First-principles data

formula & space group & case & theory & E(ε) − E(0) [meV per atom] & applied uniaxial stress (σ > 0 for tension) [GPa] \\
\hline
RbTe & Pbam & +0.8% uniaxial strain along [100] & MACE-MPA-0 (machine-learned potential) & 0.094 & 0.089 \\